First-principles data

Compound & Space group & Case & Theory & Remark & Principal value of A(⁶⁹Ga) closest to zero [MHz] & Intermediate-magnitude principal value of the ⁶⁹Ga hyperfine tensor [MHz] & ⁶⁹Ga A-tensor eigenvalue of largest magnitude [MHz] \\
\hline
wurtzite gallium mononitride & P6$_3$mc, no. 186 & Rh at an interstitial site, charge 0, spin 1/2, about C1 symmetry, nucleus: Ga with 4 N at 1.85 to 1.95 Å, 3.52 Å from the atom with the most spin & HSE & the isotropic part lacks core polarization & 45.8 & 47.0 & 65.3 \\